DFT results

## Zn4SeS3 [P-43m], Sn on S's site, an ordered alloy
DFT (r2SCAN) results
remark: this charge state isn't settled
QTAIM charge of the Sn atom with the defect in the +1 charge state: 0.09 e